compound & symmetry & method & result \\
\hline
C$_{24}$H$_{16}$Cl$_2$CuN$_2$O$_4$ & P$\bar{1}$ & r²SCAN+rVV10 & elastic constant C$_{45}$ 4.9 GPa; elastic constant C$_{46}$ 3.3 GPa; elastic constant C$_{56}$ 3.5 GPa \\
yttrium cobalt boride YCo$_4$B$_4$ & P4$_2$/nmc & r2SCAN & elastic constant C$_{11}$ 425 GPa; elastic constant C$_{12}$ 160 GPa; elastic constant C$_{13}$ 115 GPa; elastic constant C$_{33}$ 481 GPa; elastic constant C$_{44}$ 77.7 GPa; elastic constant C$_{66}$ 152 GPa \\